With DFT (PBEsol), we obtain for manganese incorporated on the cobalt sublattice ($\mathrm{Mn_{Co}}$) in tetragonal Co$_{2}$HfSi$_{2}$ (space group I4/mmm) (site fraction 1/10) a near-Fermi-level density of states (DOS, window half-width ≈ 0.4 eV) of 0.604 states/eV per atom. Calculations on a neutral Mo-on-Pd antisite in Hf3Mo2Pd (space group Cmmm) (24-atom cell) with HSE06 hybrid DFT yield a near-Fermi-level density of states (DOS, window half-width ≈ 0.4 eV) of 0.889 states/eV per atom. With HSE06 hybrid DFT, we obtain for Zn substituting for Al (site 2 of 2) in TaCo4Al3 (space group I4/mmm) (1 in 12) a near-Fermi-level density of states (DOS, window half-width ≈ 0.4 eV) of 0.280 states/eV per atom and a highest spin moment of any atom of 1.147 μB. With vdW-DF3-opt1, we obtain for boron incorporated on the carbon sublattice ($\mathrm{B_{C}}$) (next to 3 Hf and 3 Zr) in triclinic Hf$_{2}$Zr$_{2}$C$_{3}$ (space group P$\bar{1}$) (site fraction 1/12) a near-Fermi-level density of states (DOS, window half-width ≈ 0.4 eV) of 0.351 states/eV per atom. Calculations on the (100) surface of Co5Pt4 (space group I4/mmm) (7.8 Å film) with DFT (PBEsol) yield an electron work function of 4.82 eV. With r2SCAN meta-GGA, we obtain for trigonal HfOsAs (space group P31m) a near-Fermi-level density of states (DOS, window half-width ≈ 0.4 eV) of 0.427 states/eV per atom. Calculations on monoclinic PdTaF$_{6}$ (space group C2/m) with PBEsol+DMFT yield a maximum dynamically screened moment of a d shell in the paramagnetic state of 0.958 μB and a largest equal-time local magnetic moment of any d shell of 1.000 μB. With r2SCAN+rVV10, we obtain for zinc incorporated on the silver sublattice ($\mathrm{Zn_{Ag}}$) in tetragonal Au$_{6}$Ag (space group P4/mmm) (site fraction 1/4) a near-Fermi-level density of states (DOS, window half-width ≈ 0.4 eV) of 0.241 states/eV per atom. With PET-MAD-S 1.6 (machine-learned potential), we obtain for neutral interstitial boron ($\mathrm{B_{i}}$) in rhombohedral Ca$_{3}$Pd$_{2}$ (space group R$\bar{3}$) (30-atom cell, Pd-rich growth conditions) an E$_{f}$ of 1.26 eV. Calculations on tetragonal ordered Cd$_{0.8}$Zn$_{0.2}$Se$_{0.2}$Te$_{0.8}$ (space group I$\bar{4}$m2) with DFT (PBEsol) yield a bulk modulus K of 45 GPa. Calculations on Cd substituting for Fe in LiFeSn2O6 (space group C2/c) (1 in 4) with DFT (PBEsol) (remark: not the ground state; doubtful: the cell isn't fully relaxed) yield a substitution energy E$_{sub}$ of 0.87 eV. Calculations on rhombohedral ordered CdS$_{0.6}$Te$_{0.4}$ (space group R3m) with HSE06 hybrid DFT yield a volume of 29.2 A^3/atom. Calculations on a neutral arsenic-site vacancy ($\mathrm{V_{As}}$) in monoclinic Y$_{6}$SiAs$_{2}$Se$_{3}$ (space group C2/m) (supercell size: 36 atoms, reference: pure elements) with r2SCAN meta-GGA yield an E$_{f}$ of 4.35 eV. Calculations on a neutral Ni vacancy in Zr2Pt3NiSi4 (space group P-4m2) (40-atom cell) with r2SCAN+rVV10 (remark: doubtful: the average over energy may be far from the value at the Fermi level itself, and can even change the other way) yield a near-Fermi-level density of states (DOS, window half-width ≈ 0.4 eV) of 0.329 states/eV per atom. With DFT (PBEsol), we obtain for a neutral arsenic-site vacancy ($\mathrm{V_{As}}$) (site 1 of 2) in rhombohedral Y$_{8}$GeAs$_{4}$S$_{3}$ (space group R$\bar{3}$m) (supercell size: 32 atoms, reference: pure elements) an E$_{f}$ of 3.56 eV. Calculations on Se substituting for Cd in rock-salt CdS (space group Fm-3m) (1 in 27) with BLYP (remark: doubtful: it includes the strain energy of another functional's geometry) yield a substitution energy E$_{sub}$ of 2.00 eV. With r2SCAN+rVV10, we obtain for silver incorporated on the palladium sublattice ($\mathrm{Ag_{Pd}}$) (11-fold site) in Fe2P-type Pd$_{2}$Ge (dopant: Ag, 16.7%) a near-Fermi-level density of states (DOS, window half-width ≈ 0.4 eV) of 0.197 states/eV per atom. Calculations on Sc3Cu4Si2 (space group P-62m) with r2SCAN meta-GGA yield an E$_{f}$ of -0.56 eV atom⁻¹. Calculations on the (101) surface of BaScAs (space group P4/nmm) (4.0 Å film) with r2SCAN meta-GGA yield a near-Fermi-level density of states (DOS, window half-width ≈ 0.2 eV) of 1.567 states/eV per atom. Calculations on the (010) surface of InBNP (space group Cm) (7.5 Å film) with HSE06 hybrid DFT yield a calculated energy band gap of 1.33 eV. With DFT (PBEsol), we obtain for a neutral cesium-site vacancy ($\mathrm{V_{Cs}}$) in tetragonal Cs$_{2}$CuAuCl$_{2}$Br$_{4}$ (space group I4/mmm) (supercell size: 30 atoms) (remark: doubtful) a total spin moment per cell of 0.095 μB and a highest spin moment of any atom of 0.040 μB. With HSE06 hybrid DFT, we obtain for a neutral oxygen-site vacancy ($\mathrm{V_{O}}$) (site 1 of 4) in rhombohedral MgCd$_{3}$Zn$_{2}$O$_{6}$ (space group R3) (supercell size: 24 atoms) a calculated largest gap near E$_{F}$ of 1.510 eV and a calculated E$_{gap}$ (HOMO-LUMO) of 1.510 eV. Calculations on the (1 0 0) facet of triclinic HgTl$_{4}$S$_{2}$ (space group P$\bar{1}$) (11.6-Å-thick slab) with DFT (PBEsol) yield a calculated min. direct gap of 1.156 eV. Calculations on the (0001) surface of CoPd (space group R-3m) (8.4 Å film) with DFT (PBEsol) yield a surface energy γ of 1.43 J/m2.